Calculated properties

Within transition-state theory on r2SCAN+rVV10, the reaction Hthd → thd* + H* (by O-H scission, opening one of the surface's Si-O bonds; Hthd = 2,2,6,6-tetramethyl-3,5-heptanedione (enol)) on amorphous SiO$_2$ surface with an OH density of 4.1 nm⁻² (1.45 nm² supercell, gas pressure 10 Pa) (remark: this method missed its lab check on sticking probabilities; one patch of a glass that a learned potential made; the slab has a lower form; with estimated vibrations) is found to have a log10 of the forward prefactor in s⁻¹ at 250 °C, with the adsorbed state as the initial state of 12.0 and a decadic logarithm of the rate coefficient in s⁻¹ for reaction out of the adsorbed state at 250 °C of -1.1.